Simulation summary

| Crystal | Space group | Method | Result |
|---|---|---|---|
| Sr2HfZrF12 | C222 | r²SCAN | formation energy -4.21 eV per atom |
| Nb5Cd | Cmmm | PBEsol | Debye temperature from elastic constants 327.5 K |